Computed values

[DFT-LDA] Ba9In4 (I4/m): N(E) within ~0.4 eV of E_F = 1.111 states/eV per atom
[DFT-LDA] A15 Cr3Si, antimony replacing chromium, 1-in-24 replacement: N(E) within ~0.4 eV of E_F = 0.768 states/eV per atom
[MS-B86bl] CoPtNi2Al4 (P4mm), iridium replacing cobalt, 1-in-4 replacement: N(E) within ~0.4 eV of E_F = 0.389 states/eV per atom, spin polarization P close to the Fermi level = 7.34 %, total spin moment m_s of the cell = 1.321 μ_B, largest on-site spin moment = 0.598 μ_B
[r²SCAN] Sr5As3 (P63/mcm), Ca substituting for Sr (3-fold site), 1 in 20: N(E) within ~0.4 eV of E_F = 0.244 states/eV per atom
[BLYP] Sr2Pt4CuAl3 (P-4m2), Li substituting for Cu, 1 in 4: N(E) within ~0.4 eV of E_F = 0.437 states/eV per atom
[r²SCAN] Ni2CuSb (Fm-3m), neutral Cu-on-Ni antisite, 32-atom cell: N(E) within ~0.4 eV of E_F = 0.462 states/eV per atom
[OFR2] Ta4B7P (Pmm2), middle pair: N(E) within ~0.4 eV of E_F = 0.353 states/eV per atom
[GGA-PBEsol] Sr3Ca2Sb3 (P63/mcm), scandium replacing calcium, 1-in-8 replacement: N(E) within ~0.4 eV of E_F = 0.471 states/eV per atom
[MS2] D019 WIr3 (P63/mmc): N(E) within ~0.4 eV of E_F = 0.559 states/eV per atom
[r²SCAN] Ti3TaCo8 (R3m) (remark: doubtful): N(E) within ~0.4 eV of E_F = 1.158 states/eV per atom, spin polarization P close to the Fermi level = -18.48 %, largest on-site spin moment = 1.517 μ_B
[HISS] Y3TaPt12 (P4/mmm), neutral yttrium vacancy (site 1 of 2), 32-atom supercell: N(E) within ~0.4 eV of E_F = 0.435 states/eV per atom
[HSEsol] LaAg2O4 (I41/a), neutral interstitial helium, 28-atom supercell: N(E) within ~0.4 eV of E_F = 0.295 states/eV per atom
[HSE] Ca6ZnAl (C2/m): N(E) within ~0.4 eV of E_F = 0.623 states/eV per atom
[r2SCAN+SOC] Au4Ag4Sn (I4/mmm): N(E) within ~0.4 eV of E_F = 0.277 states/eV per atom
[DFT-LDA] K2NbCl6 (P-3m1), neutral interstitial hydrogen, 27-atom supercell: N(E) within ~0.4 eV of E_F = 0.631 states/eV per atom
[OFR2] Hf2Zr2NbS10 (P3m1): N(E) within ~0.4 eV of E_F = 0.219 states/eV per atom
[GGA-PBEsol] LaRu2GeSi (I4mm), neutral Ge-on-Si antisite, 25-atom cell: N(E) within ~0.4 eV of E_F = 0.507 states/eV per atom
[MS0] Hf3Ta3NbC7 (P1): N(E) within ~0.4 eV of E_F = 0.263 states/eV per atom
[rVV10] Ti2Ni-type Hf2Rh: N(E) within ~0.4 eV of E_F = 0.925 states/eV per atom
[GGA-PBEsol] HfPdSn (P63mc): N(E) within ~0.4 eV of E_F = 0.262 states/eV per atom
[optB88-vdW] PdIn2 (C2/m), tin replacing indium (11-fold site), 1-in-24 replacement: N(E) within ~0.4 eV of E_F = 0.378 states/eV per atom
[GFN1-xTB (tight binding)] Ti2S3 (R-3), Cl substituting for S, 1 in 18: N(E) within ~0.4 eV of E_F = 2.577 states/eV per atom
[GGA-PBEsol] Ba3MgLa3Se8 (R-3m), neutral selenium vacancy (6-fold site), 30-atom supercell: N(E) within ~0.4 eV of E_F = 0.349 states/eV per atom
[AM05] Y2PtSi (Amm2): N(E) within ~0.4 eV of E_F = 0.660 states/eV per atom